DFT results

Hf2S2SeTe, free-standing 2D crystal by PBEsol (remark: doubtful: the cell and its end members may not have kept one structure) → energy of mixing from HfSSe and HfSTe as such sheets 1.760 meV/atom